HSE12 run on Sn2PtS5Se, neutral tin-site vacancy (next to 5 S and 1 Se) in a sheet, 27-atom cell (remark: doubtful) finished: E_vac − E_CBM = 5.34 eV